{"formula": "Mg4NiMn3O8", "sg": "No. 166", "case": "(11-26) surface", "xc": "r2SCAN+U", "surface formation energy [J m⁻²]": 1.50}
{"formula": "Hf3PtC2", "sg": "No. 63", "case": "(170) surface", "xc": "r2SCAN meta-GGA", "surface formation energy [J m⁻²]": 1.66}
{"formula": "Zn2SiO4", "sg": "No. 74", "case": "(010) surface", "xc": "r2SCAN meta-GGA", "surface formation energy [J m⁻²]": 1.10}
{"formula": "ordered Mg0.25Hg0.25Zn0.5Te", "sg": "No. 82", "case": "(001) surface", "xc": "r2SCAN+rVV10", "surface formation energy [J m⁻²]": 0.54}